DFT results

crystal & symmetry & system & functional & remark & result \\
\hline
Ba2Pt2Al & R-3m & (10-10) slab, 5.0 Å film & HSE06 & - & theoretical E_gap 0.00 eV \\
delafossite ScCuO2 & R-3m & B substituting for Cu, 1 in 13 & r²SCAN & doubtful & energy of substitution 3.11 eV \\
Cu2ZrF8 & I422 & - & r²SCAN & - & largest atomic spin magnetic moment 0.785 μB \\
MnAsS4 & - & Si substituting for As in a sheet, 1 in 6 & BEEF-vdW & - & WF 5.90 eV \\